DFT-r2SCAN run on triniobium aluminide (#223), unsupported (100) film with a thickness of 1.5 nm, made, slab of 11 atomic layers ending in aluminum/niobium planes on both sides (remark: not checked against measurements; magnetic here, unlike the bulk, perhaps spuriously) finished: energy per atom relative to the bulk crystal at 0 K (excess atoms referenced to Al metal) = 0.288 eV/atom, excess energy per unit nominal surface area at 0 K with metallic aluminum as the reference for surplus atoms = 1.96 J/m^2
PBEsol on rescaled r2SCAN geometries run on Re (P63/mmc), free-standing 2.95 nm thick (10-11) film, 28 atomic layers, both faces Re-terminated and cut 0.35 Å above the next layer (remark: not checked against measurements) finished: E − E_bulk per atom at 0 K = 0.229 eV/atom, surface excess energy based on nominal area at 0 K = 3.70 J/m^2